Calculated properties

4H-SiC, substitutional vanadium impurity at the Si site adjacent to a substitutional Mg impurity at the Si site, 4H polytype, charge -1, Cs symmetry, atom: the defect's Mg, with 4 C as neighbours by r2SCAN (remark: the structure may be metastable in r2SCAN) -> Einstein wavenumber ν̃_E in the stiffest direction with the remaining atoms held fixed 418 cm^-1, single-atom vibrational frequency along the axis of intermediate stiffness with all other atoms frozen 390 cm^-1, lowest principal Einstein frequency of the atom with the rest of the lattice held fixed 371 cm^-1